DFT results

Calculations on a nearest-neighbor Hf_{Al}–v_{O} pair in rhombohedral LAO (space group No. 167) (lowest-energy configuration for each charge state) with HSE06 (remark: rough, as the host's stress is far from linear; not checked against measurements) yield a pressure coefficient of ε(0/-1) − EV of 5 meV/GPa and a rate of change with pressure of EC − ET for the (0/-1) level of -14 meV/GPa.